First-principles data

rev-vdW-DF2 run on dissociation of adsorbed Al(C2H5)3Cl into adsorbed Al(C2H5)2Cl and C2H5 on the Al-terminated (110) surface of D0₂₃ ZrAl3 finished: Al-C distance in the transition state (breaking bond) = 3.43 Å, magnitude of the transition state's imaginary frequency (rigid slab) = 40 cm-1, net Bader charge on the adsorbate in the transition state = -0.86 e, zero-point correction to the forward barrier = 0.00 eV
rev-vdW-DF2 run on the reaction Al(CH2CHCH2)(N(CH3)2)* → Al(N(CH3)2)* + CH2CHCH2* on Al-terminated NiAl(100) finished: Al-C distance in the transition state (breaking bond) = 2.67 Å, magnitude of the transition state's imaginary frequency (rigid slab) = 234 cm-1, zero-point correction to the forward barrier = -0.05 eV